Computed values

Q: What does LAK give for a neutral vacancy on the O sublattice (site 4 of 4) in CaPbTi2O6 (calcium lead titanium oxide) [Pmm2, no. 25] (30-atom supercell, referenced to the pure elements) (remark: doubtful: it includes the strain energy of another functional's geometry)?
A: The formation enthalpy is 5.48 eV.

Task: estimate the DFT (PBE) result for neutral Al on the Ga site in ordered Ga0.5Al0.5B2N3 [P3m1, no. 156] (48-atom supercell, referenced to the pure elements).
Answer: formation enthalpy -2.25 eV

Task: estimate the r2SCAN+rVV10 result for a neutral P-on-In antisite (next to 6 P) in In4P3As [R-3m] (32-atom cell, from the pure elements) (remark: doubtful: it includes the strain energy of another functional's geometry).
Answer: formation enthalpy 0.76 eV

Q: What does DFT (PBE) give for neutral interstitial Ba in BaPbNb2O6 (barium lead niobium oxide) [Fm-3m, no. 225] (30-atom supercell, referenced to the pure elements) (remark: doubtful: it includes the strain energy of another functional's geometry)?
A: The formation enthalpy is 9.24 eV.

Task: estimate the DFT (r2SCAN) result for a neutral vacancy on the B sublattice (site 2 of 2) in FeNiB2 (iron nickel boride) [I-4m2, no. 119] (32-atom supercell, referenced to the pure elements) (remark: doubtful: it includes the strain energy of another functional's geometry).
Answer: formation enthalpy 0.47 eV

Q: What does r2SCAN+rVV10 give for neutral interstitial Si in SiO2 (silica) [I4/mcm, no. 140] (24-atom host supercell, Si-rich regime) (remark: doubtful: it includes the strain energy of another functional's geometry)?
A: The formation enthalpy is 4.23 eV.

Task: estimate the DFT (PBE) result for a neutral vacancy on the Ga sublattice (site 3 of 3) in ordered In0.2Ga0.6Al0.2N [Cm, no. 8] (30-atom supercell, referenced to the pure elements).
Answer: formation enthalpy 6.91 eV

Q: What does DFT (PBEsol) give for a neutral C vacancy (site 2 of 3) in Hf3W3C5 [Cm] (33-atom cell, from the pure elements)?
A: The formation enthalpy is 1.09 eV.

Q: What does rev-vdW-DF2 give for neutral interstitial I in FeI3 (iron(III) iodide) [P-31m, no. 162] (24-atom host supercell, Fe-rich regime)?
A: The formation enthalpy is 1.79 eV.

Task: estimate the PBE+D3(BJ) result for neutral Te on the Pt site (next to 5 Se and 1 Te) in Pt3TeSe5 [Cm, no. 8] (27-atom supercell, referenced to the pure elements).
Answer: formation enthalpy 1.55 eV

Q: What does PBE+D3(BJ) give for a neutral vacancy on the Mo sublattice in ordered W0.5Mo0.5S2 [P-6m2, no. 187] (24-atom supercell, referenced to the pure elements)?
A: The formation enthalpy is 6.92 eV.

Q: What does DFT (PBEsol) give for a neutral Nb vacancy in TiNbCN [R3m] (28-atom cell, from the pure elements)?
A: The formation enthalpy is 3.76 eV.

Q: What does PET-MAD-S 1.6 (machine-learned potential) give for neutral H at an interstitial site in Pt2Si (diplatinum silicide) [I4/mmm, no. 139] (24-atom host supercell, Pt-rich regime) (remark: doubtful)?
A: The formation enthalpy is 1.61 eV.

Q: What does DFT (r2SCAN) give for neutral Al on the Ru site in L21 TiRu2Al (32-atom supercell, referenced to the pure elements)?
A: The formation enthalpy is -0.16 eV.

Task: estimate the MACE-MPA-0 (machine-learned potential) result for a neutral Te vacancy (3-fold site) in CsGdCdTe3 [Cmcm] (36-atom cell, from the pure elements).
Answer: formation enthalpy 2.31 eV

Q: What does DFT (r2SCAN) give for neutral interstitial Br in Sr3AsBr3 [Pm-3m, no. 221] (28-atom supercell, referenced to the pure elements)?
A: The formation enthalpy is -0.89 eV.

Q: What does MACE-MPA-0 (machine-learned potential) give for neutral interstitial Al in ordered In0.2Al0.8P0.6As0.4 [Cm, no. 8] (30-atom supercell, referenced to the pure elements) (remark: doubtful)?
A: The formation enthalpy is 1.95 eV.

Task: estimate the PET-OMat-S+D3(BJ) (machine-learned potential) result for a neutral vacancy on the N sublattice (site 6 of 8) in GeSi2N4 [Pm, no. 6] (28-atom supercell, referenced to the pure elements).
Answer: formation enthalpy 5.27 eV

Task: estimate the DFT (r2SCAN) result for a neutral vacancy on the Zr sublattice (next to 5 S and 1 Se) in ordered ZrSnS3.5Se0.5 [Cm, no. 8] (24-atom supercell, referenced to the pure elements).
Answer: formation enthalpy 6.44 eV

Task: estimate the DFT (PBEsol) result for neutral Te on the Sb site in a sheet of BiSbTe3 (20-atom supercell, referenced to the pure elements).
Answer: formation enthalpy 0.96 eV

Task: estimate the RPBE result for neutral interstitial Y in YLuTa2O8 (yttrium lutetium tantalum oxide) [C2, no. 5] (24-atom supercell, referenced to the pure elements) (remark: doubtful: it includes the strain energy of another functional's geometry).
Answer: formation enthalpy 3.93 eV

Q: What does DFT (PBE) give for a neutral Sc vacancy (site 2 of 2) in Sc2InAlO6 [R3] (40-atom cell, from the pure elements)?
A: The formation enthalpy is 12.45 eV.

Task: estimate the DFT (PBEsol) result for a neutral Zr vacancy in Hf3ZrO8 [P-4m2] (48-atom cell, from the pure elements) (remark: doubtful).
Answer: formation enthalpy 17.37 eV

Q: What does DFT (PBEsol) give for a neutral Zr vacancy in ZrP2 [Pnma] (24-atom cell, P-rich)?
A: The formation enthalpy is 1.86 eV.

Q: What does SCAN give for a neutral vacancy on the K sublattice (11-fold site) in K3P (potassium phosphide) [P6_3/mmc, no. 194] (24-atom host supercell, K-rich regime) (remark: doubtful: it includes the strain energy of another functional's geometry)?
A: The formation enthalpy is 0.81 eV.

Task: estimate the RPBE result for a neutral vacancy on the Si sublattice (5-fold site) in SrAuSi3 (strontium gold silicide) [I4mm, no. 107] (25-atom supercell, referenced to the pure elements) (remark: doubtful: it includes the strain energy of another functional's geometry).
Answer: formation enthalpy 1.34 eV

Q: What does DFT (PBEsol) give for a neutral Cl vacancy (site 1 of 3) in Cs6Cl5Br [Cmmm] (24-atom cell, from the pure elements)?
A: The formation enthalpy is 4.45 eV.

Task: estimate the DFT (PBE) result for a neutral Ni vacancy in Fe3Ni2 [C2/m] (30-atom cell, Ni-rich).
Answer: formation enthalpy 1.83 eV

Q: What does DFT (PBE) give for a neutral vacancy on the O sublattice (4-fold site) in M'-yttrium tantalate [P2/c, no. 13] (24-atom supercell, referenced to the pure elements)?
A: The formation enthalpy is 5.88 eV.

Q: What does revTPSS give for neutral interstitial O in B4 magnesium oxide (36-atom host supercell, Mg-rich regime) (remark: doubtful: it includes the strain energy of another functional's geometry)?
A: The formation enthalpy is 6.83 eV.

Task: estimate the PET-OMat-S (machine-learned potential) result for a neutral vacancy on the Ti sublattice in TiTaNb2C2 (titanium tantalum niobium carbide) [P3m1, no. 156] (24-atom supercell, referenced to the pure elements).
Answer: formation enthalpy 4.76 eV

Q: What does DFT (PBEsol) give for neutral Ru on the Sb site (next to 1 Co, 3 Ru and 6 Si) in RuCoSi2Sb2 [R3m, no. 160] (24-atom supercell, referenced to the pure elements)?
A: The formation enthalpy is 0.41 eV.